Calculated properties

Formula, Space group, System, Theory, Remark, Result
monoclinic hafnia, -, "C–Li defect pair (C_O–Li_i), in its lowest form at each charge", DD-r²SCAN, the supercell may bias an open shell's anisotropy; not checked against measurements, lowest principal elastic dipole moment at charge 0 (positive sign: defect expands the lattice) 4.2 eV; middle principal value of the elastic dipole tensor Pij at q = 0 (positive = expands the crystal) 6.6 eV; largest eigenvalue of the defect force-dipole tensor at charge 0 (positive when the defect expands the lattice) 16.8 eV
4H-silicon carbide, P6_3mc, "C–F defect pair (C_Si–F_C), in its lowest form at each charge", DD-r²SCAN, not checked against measurements, "lowest principal value of the elastic dipole tensor for q = +2, EF = E_VBM (positive = expansive) -15.3 eV; second-largest principal value of the elastic dipole tensor Pij at q = +2 with the Fermi level at the valence band edge (positive sign for expansion) -10.4 eV; highest elastic dipole principal value for the defect with charge +2, Fermi level at the top of the valence band (expansion positive) 9.2 eV"